Calculated properties

Within DFT-PBEsol, VFePtPd in I-4m2 (remark: doubtful) is found to have a density of states within about 0.2 eV of the Fermi level of 0.910 states/eV per atom, a mean Fermi velocity of 2.750 10⁵ m/s, a spin polarisation near the Fermi level of -60.33 %, a shear modulus (Hill average) of 95.30 GPa, a Young's modulus (Hill average) of 249.4 GPa and an elastic constant C11 of 282.7 GPa. Within rev-vdW-DF2, a neutral aluminum interstitial in Al₂Ga₃In₂Sb₇ in #44 (supercell size: 28 atoms) (remark: doubtful) is found to have a net spin moment of the cell of 0.000 μB and a largest spin moment on one atom of 0.000 μB. Within DFT-r2SCAN, the N₂PSnZr₄ (11-20) surface in #187 (slab thickness = 8.3 Å) is found to have a work function of 3.31 eV. The (100) surface of Fe2NiB in Pnma (7.9 Å film) was studied in DFT-r2SCAN, where its work function equals 4.19 eV. Al₅GaSe₆ in #8 was studied in DFT (LDA), where its formation energy equals -0.66 eV per atom. The (11-20) surface of OsTlO3 in R-3 (5.4 Å film) was studied in DFT-PBEsol (remark: doubtful: the gap is so narrow that the bands may be crossed or inverted), where its computed band gap equals 0.08 eV. BCl₂H₈InNa₄O₈ in #115 was studied in DFT-PBEsol (remark: doubtful), where its hole mass (harmonic mean over directions) equals 6.402 m_e. 4H-NbSe2 in P-6m2 was studied in r2SCAN+D3(BJ), where its lattice constant a equals 3.460 Å and its lattice constant c equals 25.20 Å. When NbSe2 (P-6m2) is measured, a = 3.44, c = 25.24 Å (4Ha). Within DFT (LDA), the As₂Cs₂Ga₂O (110) surface in #12 (slab thickness = 3.8 Å) is found to have an electron affinity of 2.06 eV. A15 GeNb₃ was studied in r2SCAN+D3(BJ)-ATM, where its density of states within about 0.4 eV of the Fermi level equals 1.055 states/eV per atom. As₂CsIn₂ORb in #8 was studied in DFT-r2SCAN, where its elastic Debye temperature equals 200.3 K. the AuI₇Pb₂ (100) surface in #2 (slab thickness = 12.9 Å) was studied in DFT-HSE06, where its computed band gap equals 1.68 eV. Within DFT-r2SCAN, the NOSc₂ (001) surface in #15 (slab thickness = 11.1 Å) is found to have a density of states within about 0.2 eV of the Fermi level of 0.315 states/eV per atom. Within DFT-HSE06, BaPbVO4 in Cmcm is found to have a magnetic moment of 0.14 μB per atom. Within DFT-r2SCAN, In substituting for Si (next to 2 Nb, 9 Si and 3 Ta) in TaNb2Si6 in C222 (1 in 24) is found to have a density of states within about 0.4 eV of the Fermi level of 0.296 states/eV per atom. Within r2SCAN+rVV10, C₄OTi₅ in #71 is found to have a volume of 10.0 Å³ per atom. Al₈Cu₃Ir₂Ni₃ in #99 was studied in DFT-HSE06, where its density of states within about 0.4 eV of the Fermi level equals 0.252 states/eV per atom. Within DFT-HSE06, the GaMg₂PtSr (100) surface in #107 (slab thickness = 8.7 Å) is found to have a density of states within about 0.2 eV of the Fermi level of 0.443 states/eV per atom. the NbNiSi₂ (100) surface in #129 (slab thickness = 8.9 Å) was studied in DFT-r2SCAN, where its magnetic moment equals 0.15 μB per atom. Within DFT-PBEsol, a (100) film of N₃V₄ (~8 Å thick, outermost V replaced by Cr) (remark: doubtful) is found to have a density of states within about 0.2 eV of the Fermi level of 0.825 states/eV per atom, a spin polarisation near the Fermi level of -6.67 % and a largest spin moment on one atom of 1.536 μB. Within r2SCAN+SOC, the CuPtZr₄ (100) surface in #97 (slab thickness = 13.3 Å) (remark: doubtful: it includes the strain energy of another functional's geometry) is found to have a surface energy of 1.91 J/m². Within DFT-r2SCAN, HfMg₂O₁₀Ti₃ in #8 is found to have a computed widest gap near the Fermi level of 3.397 eV and a computed gap between filled and empty levels of 3.397 eV. Cl₆Cu₂Mo in #146 was studied in rVV10, where its computed band gap equals 0.00 eV. Indium substituting for magnesium in Al₃Ca₂MgPt₄ in #115 (substitution level 1/4) was studied in HISS, where its density of states within about 0.4 eV of the Fermi level equals 0.320 states/eV per atom. Within PET-OMat-S (machine-learned potential), AgLa₂Sn₂ in #127 is found to have a volume of 29.2 Å³ per atom. Within DFT-r2SCAN, a neutral interstitial carbon atom in AgHfPt₂ in #123 (32-atom supercell, referenced to the pure elements) is found to have a formation energy of 2.38 eV. Al₂CuNi in #225 was studied in DFT-PBEsol, where its volume equals 12.2 Å³ per atom. B₈C₄SSe₃ in #5 was studied in DFT-r2SCAN, where its onset of strong absorption (10 per μm) equals 4.245 eV, its reflectance at 589 nm equals 24.59 %, its refractive index at 589 nm equals 2.967, its extinction coefficient at 589 nm equals 0.004, its refractive index at 193 nm equals 3.871 and its extinction coefficient at 193 nm equals 2.458. Within DFT-PBEsol, chromium substituting for iron (site 1 of 2) in CuFe₃Pt₄ in #123 (dopant: Cr, 16.7%) (remark: doubtful) is found to have a lattice constant a of 2.706 Å, a lattice constant c of 14.64 Å, a mean distance from the doped site to its 12 nearest neighbours of 2.668 Å and a change in volume per atom of 0.267 %. the BaO₃Sn₂ (110) surface in #15 (slab thickness = 10.0 Å) was studied in DFT-PBEsol, where its electron affinity equals 3.44 eV. FePt₂W in #123 was studied in DFT-PBEsol, where its longitudinal speed of sound in a polycrystal equals 4.982 km/s, its transverse speed of sound in a polycrystal equals 2.774 km/s and its elastic Debye temperature equals 379.1 K. Fe₅Ga₃ in #65 was studied in DFT-PBEsol, where its lattice constant a equals 7.096 Å, its lattice constant b equals 7.384 Å, its lattice constant c equals 3.617 Å, its density equals 8.558 g/cm³, its mean distance to the nearest neighbour equals 2.504 Å and its mean distance from Ga to its 12 nearest neighbours equals 2.568 Å.